Calculated properties

| formula | symmetry | theory | calculated energy difference ΔE_g between the smallest direct and fundamental band gaps in TASK [eV] |
|---|---|---|---|
| GaLiGeSe₄ | I4̄ | TASK | 0.27 |
| AsTeI | Pnma | TASK | 0.14 |
| CrTiO5 | P4/n | TASK | 0.23 |
| irarsite (IrAsS) | P213 | TASK | 0.45 |